First-principles data

According to DFT-PBEsol, Sc5Ge2Te2 in Cmce has a shear modulus of 48 GPa and a Young's modulus of 121 GPa.